r2SCAN ΔSCF run on gallium mononitride, Zn_Ga-V_N complex, charge +2, atom: Zn with 3 N at 1.93 to 1.94 Å, part of the defect (remark: such values missed their lab check, which had only other elements) finished: ΔEB(Zn 2p) relative to Zn_Ga (q = -1) = 2.06 eV, initial-state contribution to the Zn 2p core-level shift relative to substitutional Zn on the Ga site in charge state -1 = 2.23 eV, final-state relaxation contribution to the Zn 2p BE shift (reference: Zn on the Ga sublattice at charge -1) = -0.17 eV
r2SCAN molecular dynamics run on H-terminated Si(100)-(2×1) (one H per dimer atom), one impact of a neutral 25 eV Ar atom, incident along the normal, aimed at a point 0.1 Å from the middle of the widest gap between the top atoms, on a line that passes 1.91 Å from Si 1.2 Å below the top and 0.15 Å from Si 2.5 Å below the top, slab at 0 K, depths below the host's highest atom, negative above it (remark: the slab is thin for this impact; one trajectory, not a mean) finished: instantaneous depth of the bombarding particle 1.2 fs into the trajectory = -2.77 angstrom, instantaneous depth of the bombarding particle 7.1 fs into the trajectory = -2.12 angstrom, instantaneous depth of the bombarding particle 13 fs into the trajectory = -1.47 angstrom, instantaneous depth of the bombarding particle 19 fs into the trajectory = -0.82 angstrom, instantaneous depth of the bombarding particle 25.1 fs into the trajectory = -0.17 angstrom, instantaneous depth of the bombarding particle 31.6 fs into the trajectory = 0.47 angstrom